Formula & Symmetry & Theory & Computed energy gap [eV] \\
\hline
orthorhombic Zn2LiBO4 & Pnma, no. 62 & GW (G0W0 from r2SCAN) & 5.7 \\
cubic LuZrTc4 intermetallic & F-43m, no. 216 & r2SCAN meta-GGA & 0.0 \\